[GAM] Sn₂Mo₂S₇Te [Cm], Mo-site W, substituted fraction x = 1/6 (remark: doubtful: it includes the strain energy of another functional's geometry): energy of substitution = 0.3 eV
[r2SCAN+D3(BJ)+SOC] BaInP [Pnma], P-site Se, substituted fraction x = 1/8 (remark: doubtful: it includes the strain energy of another functional's geometry): energy of substitution = -0.7 eV
[MACE-MPA-0 (machine-learned potential)] W4STe7 [Cm], Cl substituting for Te (site 2 of 7), 1 in 14 (remark: doubtful: it includes the strain energy of another functional's geometry): energy of substitution = -0.3 eV
[GGA-PBEsol] indium orthophosphate [I4₁/amd], In-site Cd, substituted fraction x = 1/6: energy of substitution = 3.0 eV
[PET-OMat-S (machine-learned potential)] RbNaPtAs₂ [Cmcm], As-site Se, substituted fraction x = 1/16: energy of substitution = -0.4 eV
[HSE] Rb₃KAg₂Sb₂ [Pm], K-site Ba, substituted fraction x = 1/4 (remark: doubtful): energy of substitution = 0.1 eV
[HSE] zinc-blende lithium chloride, Li-site Zn, substituted fraction x = 1/27 (remark: doubtful: it includes the strain energy of another functional's geometry): energy of substitution = 3.8 eV
[GGA-PBEsol] Ba₂CuO₃ [Immm], Cu-site Ta, substituted fraction x = 1/5: energy of substitution = -3.6 eV
[LDA] MnPd₁₄Cu [P4/mmm], Pd-site Pt (site 4 of 5), substituted fraction x = 1/28 (remark: doubtful: it includes the strain energy of another functional's geometry): energy of substitution = -0.2 eV
[PET-OMat-S (machine-learned potential)] Sr₂Pd₃ZnSi₄ [C222], Pd-site Cu (4-fold site), substituted fraction x = 1/9: energy of substitution = 1.0 eV
[r2SCAN+rVV10] wurtzite-stannite copper zinc silicon selenide, Zn-site Pb, substituted fraction x = 1/4: energy of substitution = 1.1 eV
[rMS-RPBEl] In₂GeSTe₂ [I4mm], S-site O, substituted fraction x = 1/5 (remark: doubtful: it includes the strain energy of another functional's geometry): energy of substitution = -1.1 eV